formula	symmetry	system	functional	remark	result
Ca2Ge3O8	C2/m	Ge on Ca's site, in the growth that favours it most	r²SCAN with HSE06 band edges	further charges may be stable	ΔEf(q = +2) with the Fermi energy at the VBM -3.55 eV; ΔEf(q = +1) with the Fermi energy at the VBM -1.19 eV; ΔEf(q = 0) with the Fermi energy at the VBM 1.35 eV
tetragonal Cd₂SnSiP₄	I4̄	Si vacancy (V_Si), growth conditions giving the lowest defect formation energy	r²SCAN with HSE06 band edges	-	ΔEf(q = -2) with the Fermi energy at the VBM 4.99 eV; ΔEf(q = -3) with the Fermi energy at the VBM 7.30 eV; ΔEf(q = -4) with the Fermi energy at the VBM 9.12 eV
rhombohedral Ag₃VSe₃S	R3m	H interstitial (Hᵢ), growth conditions giving the lowest defect formation energy	r²SCAN+rVV10 with HSE06 band edges	further charges may be stable	ΔEf(q = +1) with the Fermi energy at the VBM 1.28 eV; ΔEf(q = 0) with the Fermi energy at the VBM 1.23 eV; ΔEf(q = -1) with the Fermi energy at the VBM 2.97 eV
tetragonal ZnAl₂GeN₄	I4̄2m	N vacancy (V_N), chemical potential limit: equilibrium with host decomposition phases	r²SCAN with HSE06 band edges	-	ΔEf(q = +3) with the Fermi energy at the VBM -0.29 eV; ΔEf(q = +2) with the Fermi energy at the VBM 0.08 eV; ΔEf(q = +1) with the Fermi energy at the VBM 0.63 eV; ΔEf(q = 0) with the Fermi energy at the VBM 4.05 eV; ΔEf(q = -1) with the Fermi energy at the VBM 8.00 eV; ΔEf(q = -2) with the Fermi energy at the VBM 12.81 eV